1. Ag1 Hg2 In1 S3 Se1 in Cm: PBEsol S-wave velocity of the polycrystalline material 1.525 km s⁻¹, θD from elastic constants 174.1 K